Calculated properties

r²SCAN+rVV10 with HSE06 band edges gives F-43m InSb(110) on Immm LiC(101) a ΔE_v (InSb relative to LiC) of 1.75 eV and a ΔE_c (InSb relative to LiC) of -2.80 eV. r²SCAN+rVV10 predicts that Zn(0001) on LaScO3(001) (orthorhombic perovskite structure) has an interface spacing of 2.40 Å. DFT-r2SCAN predicts that sevenfold CoSi2(001)/Si(001) interface with C substituted for Si (0.84×10¹⁴ cm⁻²) (remark: another sort of site lies lower; an idealized interface; this method failed its lab check) has a Δφ_Bn, doped minus clean interface of 0.01 eV. r²SCAN with HSE06 band edges gives BeCu on 4H-SiC(0001) (remark: this method failed its lab check) an electron injection barrier of 1.33 eV and a hole injection barrier of 1.80 eV. r²SCAN+rVV10 gives the SrF2(111)–Cr(110) interface an interface spacing of 1.69 Å. DFT-r2SCAN gives a Pd2Ge/ZnO(10-10) Schottky contact an interface energy E_int of 1.45 J m-2. r²SCAN+rVV10 gives the Ta2Se/1L GaSe junction a rigid work of separation of 0.291 J m-2, an interface distance d of 3.375 Å, a contact work function of 3.758 eV and a vacuum level (VL) shift due to the added sheet of 0.088 eV. r²SCAN+rVV10 gives cubic BP(111)B grown on hexagonal WSe2(0001) a minimum atom–atom distance between film and substrate of 3.45 Å and an interface dipole (ID) of 0.60 eV. DFT-r2SCAN predicts that a VPt/c-BN(110) Schottky contact has an interface energy E_int of 3.71 J m-2. r²SCAN with hybrid band edges gives a-SmTaO4/4H-SiC (remark: a learned potential made the glass; 4f levels left out) a ΔE_v (4H-SiC relative to SmTaO4) of 2.264 eV. DFT-r2SCAN gives Al substituting for Ge or Si at the C49-TiSi2(010)/Si0.5Ge0.5(001) interface (1.62×10¹⁴ cm⁻²) (remark: a nearly equal site gives another shift; an idealized interface; this method failed its lab check) an energy of segregation to the interface from within Si0.5Ge0.5 of -0.90 eV, an E_seg (bulk C49-TiSi2 → interface) of -0.26 eV and a ΔE_part = E_bulk(C49-TiSi2) − E_bulk(Si0.5Ge0.5) of -0.64 eV. r²SCAN+rVV10 with HSE06 band edges gives R-3m YOF(0001) on P63/mmc TlInS2(0001) a ΔE_v (YOF relative to TlInS2) of -3.30 eV and a ΔE_c (YOF relative to TlInS2) of 2.58 eV.